Computed values

| Crystal | Case | Functional | Remark | Core-level Al 2p3/2 binding energy (from the vacuum level of the adsorbate-free surface, calibrated to one measured line) [eV] |
|---|---|---|---|---|
| bare (0001) surface of α-Al₂O₃ | surface Al atom (bonded to 3 O, and to O of the adsorbate; 0.4 Å above the adsorbate-free surface's top heavy atom) beside reacted AlMe2(OiPr) (split into C4H10AlO (on Al and O) and CH3 (on Al)), adsorbate coverage of 0.73 per nm² | HSE06 ΔSCF on r²SCAN+rVV10 geometries | its lab check passed, but had no case like this; its calibration, in a metal, may not carry over; other products may be lower | 78.88 |